Computed values

HfO₂(001) (monoclinic, fluorinated, bridging F: 7.6 nm⁻²), O atom (bonded to Ru, and to Hf of the surface) of intact adsorbed RuO4, areal coverage of 0.95 per square nanometer
functional: r²SCAN on r²SCAN+rVV10 geometries
remark: one of several forms of this termination; the surface is metastable, as it has a lower form
ground-state q_Bader(O): -0.72 e

am-InGaZnO₄ with a surface OH concentration of 6.9 per nm², surface O atom (bonded to H and Ga, and to Ti of the adsorbate; donating an H bond to O; 1.4 Å below the adsorbate-free surface's top heavy atom) beside the adsorbed product of the step O-Ti(OiPr)3* + H2O → O-Ti(OH)(OiPr)2* + iPrOH (earlier: Ti(OiPr)4 binds at O-H and loses OiPr as iPrOH), areal coverage of 0.86 per square nanometer
functional: r²SCAN on r²SCAN+rVV10 geometries
remark: one small patch, and a learned potential made the glass; the surface is metastable, as it has a lower form; the product may have lower forms
ground-state q_Bader(O): -1.32 e
Bader atomic charge q(O) in the core-hole final state, hole charge counted: -0.86 e

hydroxylated hexagonal La2O3(0001), with 10.0 OH per nm², O atom (in C7H12HfNO; bonded to H and Hf, and to La of the surface; accepting an H bond from O) of the adsorbed product of the step O-Hf(C5H5)(NMe2)2* + H2O → O-Hf(C5H5)(NMe2)(OH)* + HNMe2 (earlier: HfCp(NMe2)3 binds at O-H and loses NMe2 as HNMe2), coverage 0.83 per nm²
functional: r²SCAN on r²SCAN+rVV10 geometries
remark: one of several forms of this termination; the surface is metastable, as it has a lower form; the product may have lower forms
ground-state q_Bader(O): -1.31 e

cubic Sc2O3 (space group Ia-3), Al on Sc's site next to Zr on Sc's site, charge -1, on the Sc site with 6 O at 2.12 Å and the Sc site with 6 O at 2.08 to 2.16 Å
functional: r2SCAN
Bader atomic charge at a single O site (distance to defect centre: 4.2 Å): -1.38 e
Bader atomic charge at a single Sc site (distance to defect centre: 4.6 Å): 1.93 e
Bader atomic charge at a single O site (distance to defect centre: 4.7 Å): -1.38 e
Bader atomic charge at a single Sc site (distance to defect centre: 4.7 Å): 2.06 e
Bader atomic charge at a single Sc site (distance to defect centre: 5.5 Å): 2.07 e

Si(100)-(2×1) with every dimer capped by one OH and one H, the OH groups aligned on one side of the row, surface O atom (bonded to H and Si, and to Al of the adsorbate; donating an H bond to O; level with the adsorbate-free surface's top heavy atom) beside intact adsorbed Al(NMe2)3, areal coverage of 0.85 per square nanometer
functional: r²SCAN on r²SCAN+rVV10 geometries
remark: the surface is metastable, as it has a lower form; at best metastable, as a reacted form is lower
ground-state q_Bader(O): -1.62 e
Bader atomic charge q(O) in the core-hole final state, hole charge counted: -1.02 e

bare (110) face of In₀.₅Ga₀.₅As, O atom (bonded to H and O, and to Ga of the surface) of intact adsorbed H2O2, areal coverage of 0.69 per square nanometer
functional: r²SCAN on r²SCAN+rVV10 geometries
remark: the alloy is an ordered stand-in; at best metastable, as a reacted form is lower
ground-state q_Bader(O): -0.72 e

alpha-tin(II) oxide (space group P4/nmm), vacancy–F defect pair (V_Sn–F_O), in the q = -1 charge state
functional: r2SCAN
O Bader charge (mean of 2 atoms, 2.4 Å from defect centre): -1.28 e
Sn Bader charge (mean of 2 atoms, 2.8 Å from defect centre): 1.33 e
Bader atomic charge at a single Sn site (distance to defect centre: 3.0 Å): 1.33 e
Bader atomic charge at a single O site (distance to defect centre: 3.1 Å): -1.28 e
O Bader charge (mean of 2 atoms, 3.4 Å from defect centre): -1.31 e
Sn Bader charge (mean of 3 atoms, 3.8 Å from defect centre): 1.32 e

bixbyite In2O3 (space group Ia-3), Mo on In's site next to interstitial O, charge +1, on the In site with 6 O at 2.13 to 2.23 Å
functional: r2SCAN
Bader atomic charge at a single O site (distance to defect centre: 4.0 Å): -1.28 e

clean wurtzite ZnO(101̄0), O atom (in C3H7O; bonded to C, and to 2 Zn of the surface) of the adsorbed product of the step Ti(OiPr)4 → Ti(OiPr)3* + OiPr*, areal coverage of 0.75 per square nanometer
functional: r²SCAN on r²SCAN+rVV10 geometries
remark: the product may have lower forms
ground-state q_Bader(O): -1.19 e
Bader atomic charge q(O) in the core-hole final state, hole charge counted: -0.73 e
increase in the adsorbate's Bader electron population with the core hole (an overestimate of the charge transfer): 0.27

beta-Ga2O3 (space group C2/m), Pd on Ga's site, charge +1, on the Ga site with 6 O at 1.94 to 2.07 Å, atom: O with 2 Ga at 1.86 to 1.97 Å and 1 Pd at 1.99 Å, 2.0 Å from the defect
functional: r2SCAN
O Bader charge q (ground state): -1.10 e
Δq_Bader(O) relative to the pristine bulk: 0.20 e

adsorbate-free Ti (0001) facet, O atom (in C5H7O; bonded to C, and to 3 Ti of the surface) of reacted acetylacetone (enol) (split into C5H7O (on Ti), O (on Ti) and H (on Ti)), areal coverage of 0.84 per square nanometer
functional: r²SCAN on r²SCAN+rVV10 geometries
remark: other products may be lower
ground-state q_Bader(O): -1.18 e
Bader atomic charge q(O) in the core-hole final state, hole charge counted: -0.76 e
increase in the adsorbate's Bader electron population with the core hole (an overestimate of the charge transfer): 0.67

(2×1)-reconstructed Si₀.₅Ge₀.₅(100) with each dimer atom capped by a single Cl, O atom (bonded to 2 Si of the surface; one of 2 alike) of reacted O2 (split into 2 × O (on Si)), areal coverage of 0.82 per square nanometer
functional: r²SCAN on r²SCAN+rVV10 geometries
remark: one random arrangement of the alloy; other products may be lower
ground-state q_Bader(O): -1.63 e
Bader atomic charge q(O) in the core-hole final state, hole charge counted: -0.96 e
increase in the adsorbate's Bader electron population with the core hole (an overestimate of the charge transfer): 0.33
spread of initial-state O 1s binding-energy shifts over like sites (maximum minus minimum): 0.06 eV

bare monoclinic-phase ZrO₂ (1̄11) substrate, surface O atom (bonded to 2 Zr, and to Si of the adsorbate; level with the adsorbate-free surface's top heavy atom) beside intact adsorbed SiH4, areal coverage of 0.75 per square nanometer
functional: r²SCAN on r²SCAN+rVV10 geometries
remark: at best metastable, as a reacted form is lower
ground-state q_Bader(O): -1.45 e
Bader atomic charge q(O) in the core-hole final state, hole charge counted: -0.88 e

bare β-Si3N4(0001), O atom (bonded to C, and to Si of the surface; one of 3 alike) of intact adsorbed W(CO)6, coverage 0.67 per nm²
functional: r²SCAN on r²SCAN+rVV10 geometries
remark: the surface is metastable, as it has a lower form
ground-state q_Bader(O): -1.39 e
Bader atomic charge q(O) in the core-hole final state, hole charge counted: -0.82 e
increase in the adsorbate's Bader electron population with the core hole (an overestimate of the charge transfer): 0.29

bare (101̄0) face of AlN, O atom (in C12H10Co2O6; bonded to C, and to Al of the surface; O-C 1.19 Å, O-surface Al 2.02 Å) of reacted dicobalt hexacarbonyl tert-butylacetylene (rearranged), areal coverage of 0.59 per square nanometer
functional: r²SCAN on r²SCAN+rVV10 geometries
remark: other products may be lower; less sure, as electrons probably drifted into a level that the hole pulls down
Bader atomic charge q(O) in the core-hole final state, hole charge counted: -0.80 e
increase in the adsorbate's Bader electron population with the core hole (an overestimate of the charge transfer): 0.23

α-cristobalite SiO₂ (101) with silanol number α_OH = 4.9 nm⁻² (single silanols), O atom (in C13H17O4Zr; bonded to 2 O) of the adsorbed product of the step O-Zr(MeCp)2(OMe)* + O3 → O-Zr(MeCp)(OMe)(MeCpO3)* (earlier: Zr(MeCp)2Me(OMe) binds at O-H and loses Me as CH4), areal coverage of 0.61 per square nanometer
functional: r²SCAN on r²SCAN+rVV10 geometries
remark: the product may have lower forms
ground-state q_Bader(O): -0.06 e